Computed values

* rubidium oxide RbO [No. 71], (100) facet, d_slab = 4.2 Å: HSE06@PBE calculated energy band gap 2.36 eV
* Hf3Se2S3Te, two-dimensional crystal: PBE0@PBE calculated energy band gap 2.21 eV
* Rb2SbCl6, (111)-oriented slab, about 12 Å thick, with potassium in place of the outermost rubidium: WC calculated energy band gap 0.00 eV
* (11-20)-oriented Li2TaSbO6 surface [No. 148], d_slab = 7.8 Å: DFT-PBE calculated energy band gap 2.13 eV